First-principles data

We ran PBE0-D3(BJ)//ωB97X-D3(BJ) on the reaction of Zn(CH3)2 with CH3OH to form Zn(CH3O)(CH3) and CH4 in the gas phase (remark: the same calculation in ωB97M-V missed its lab check on activation energies) and found that its activation enthalpy ΔH‡ at 298 K for the singlet pathway from isolated reactants is 58.6 kJ/mol.

We ran transition-state theory on r2SCAN+rVV10 (no better than guessing on published processes) on the initial uptake of HfCl4 after the inhibitor bis(dimethylamino)dimethylsilane (100 Pa; a full layer wherever it stays) on amorphous Si3N4 with 4.3 NH2 and 4.3 NH per nm² versus amorphous SiO2 with 4.1 OH per nm² (precursor at 10 Pa) (remark: this method missed its lab check on sticking probabilities; first steps on ideal surfaces, not a film's selectivity; one patch of a glass that a learned potential made; the slab has a lower form; this approach missed its lab check on selectivity; uptake on Si3N4 may be too high; uptake on SiO2 is rough) and found that its log10(R_Si3N4/R_SiO2) for uptake at 150 °C is 0.0, its log10(R_Si3N4/R_SiO2) for uptake at 250 °C is 0.2 and its log10(R_Si3N4/R_SiO2) for uptake at 350 °C is 0.7.

We ran HSE06 on Fe on Hf's site in HfZrO4 [Pc] (polar orthorhombic phase, Hf and Zr in alternate (001) planes, charge +2, spin 2, about C1 symmetry, nucleus: O with 1 Fe at 1.83 Å and 2 Zr at 2.14 to 2.22 Å, 1.83 Å from the atom with the most spin) (remark: a lower, rearranged state exists; the ground state is unsure) and found that its p-projected spin magnetization within the atom's PAW sphere is 0.001 electrons.

We ran RPBE//rev-vdW-DF2 on H2 adsorbed on Si-terminated NiSi2(111) (remark: the same calculation in rev-vdW-DF2 missed its lab check) and found that its surface binding energy of the adsorbate, E_b (negative if bound) is 0.02 eV.